First-principles data

Compound  Symmetry  Case  Method  Remark  Volume [Å³/atom]
WVO4  Cmmm, No. 65  -1.2% [100] uniaxial strain  WC  -  10.4
hexagonal MnNiGe  P63/mmc  -3% uniaxial strain along [1-100]  MACE-MPA-0 (machine-learned potential)  -  12.8
La2TiBiO6  R3, No. 146  -  SevenNet-0 (machine-learned potential)  -  16.2
Mg4MnO5  I4/mmm, No. 139  under biaxial strain of +2% in the (001) plane  GGA-PBEsol  -  9.8
Pb2TiRuO6  I4/m, No. 87  +0.8% [001] uniaxial strain  r²SCAN  -  12.3
Mn3Ga  Pm-3n, No. 223  -  GGA-PBE  not the ground state  11.5
CdZn4O5  I-4m2  -  PET-OMat-S (machine-learned potential)  -  13.2
Cd2BiCl  R-3m, No. 166  -  PET-OMAD-S (machine-learned potential)  -  26.9